HISS run on near-interface W_Si in the SiO₂/Si₃N₄ system, site with 1 N and 3 O neighbors in amorphous SiO₂, 1.2 Å away from interface 2 (remark: one site in one model; includes a wider rearrangement of the stack; not converged with the cell's size; the same calculation in HSE06 missed its lab check) finished: 0/-2 trap level above the valence band edge of amorphous Si₃N₄ = 4.27 eV